Simulation summary

Within DFT (r2SCAN), a Ga atom (neighbours O at 1.84, 1.84, 1.84 and 1.88 Å; nearest metal In at 2.94 Å; 4.23 Å from the defect) at an O vacancy holding one H (charge 0; as H on metal; the missing O was bonded to 2 In and 1 Ga; nearest metals Ga at 1.8 Å, In at 2.2 Å, In at 2.4 Å, Ga at 3.3 Å and Zn at 3.3 Å) in amorphous InGaZnO4 with a low mass density of 4.75 g cm⁻³ (remark: not checked against measurements; a learned potential made the glass; it may ionize in a larger cell; this method's Ga and In couplings were 30 to 70% too small in two measured radicals; the isotropic part lacks core polarization; this form is never the stable one in HSE06) is found to have an isotropic ⁶⁹Ga hyperfine coupling of 242 MHz, a principal ⁶⁹Ga hyperfine value (smallest in size) of 236 MHz, a principal ⁶⁹Ga hyperfine value (middle in size) of 237 MHz and a principal ⁶⁹Ga hyperfine value (largest in size) of 254 MHz. Within hybrid DFT (HSE06), interstitial Cu in α-quartz SiO2 in P3221 (in its lowest form at each charge) (remark: the supercell may bias an open shell's anisotropy; not checked against measurements) is found to have a slope of the formation energy with tensile biaxial strain in the (001) plane (charge +2, Fermi level at the valence band top) of -19 meV/%, a slope of the formation energy with tensile strain under uniaxial stress along [100] (charge +2, Fermi level at the valence band top, minimum over orientations) of -27 meV/% and a slope of the formation energy with tensile strain under uniaxial stress along [100] (charge +2, Fermi level at the valence band top, maximum over orientations) of 18 meV/%.